Calculated properties

compound  symmetry  case  functional  remark  result
HfN4Ti4  No. 87  (001) slab, 4.2 Å film  HSE06  doubtful: it includes the strain energy of another functional's geometry  γ_surf 1.59 J/m^2
Al3Ir2  No. 164  neutral Ir self-interstitial, 45-atom cell, Al-rich  r2SCAN+SOC  -  formation energy -0.06 eV
PdTaZn2  No. 123  (110) slab, 8.1 Å film  MS-PBEl  doubtful: it includes the strain energy of another functional's geometry  γ_surf 1.78 J/m^2
As2CaSb2Sr7  No. 74  far pair  r2SCAN+SOC  doubtful: it includes the strain energy of another functional's geometry  E_int of the pair (< 0 for attraction) -0.041 eV
PdPtGe  P3m1  (11-20) surface, 4.1 Å film  LDA  doubtful: it includes the strain energy of another functional's geometry  γ_surf 1.71 J/m^2
CoRh2Ru  No. 123  -  PBEsol+DMFT  -  largest persistent d-electron local moment in the paramagnet 0.861 μ_B; maximum equal-time d-shell moment 1.682 μ_B; quasiparticle mass enhancement 1.753
AsGa2Ti6  No. 189  -  AM05  doubtful: it includes the strain energy of another functional's geometry  formation energy from the elements -0.60 eV/atom
CaIn6Pd6  No. 12  neutral In monovacancy (14-fold site), 26-atom cell, from the pure elements  BEEF-vdW  doubtful: it includes the strain energy of another functional's geometry  formation energy 1.28 eV
Al2CuIr2MnZr2  No. 115  Ag atom occupying an Ir lattice site (site 1 of 2), 1 in 8  PBEsol  -  substitutional energy 2.31 eV
HfSe10Zr4  No. 12  two-dimensional structure, 2 layers  HSE06+D3  -  E_vac − E_CBM 5.02 eV
Re3S4TaTe4  No. 160  Sb atom occupying a Ta lattice site, 1 in 4  r2SCAN  -  unit-cell parameter a 7.109 Å; c 18.84 Å; average of the 3 shortest interatomic distances from the doping site 2.662 Å; volume change per atom 2.517 %
Ge4MgPd3Sr2  No. 115  -  PBEsol  -  near-Fermi-level density of states (DOS, window half-width ≈ 0.4 eV) 0.481 states/eV per atom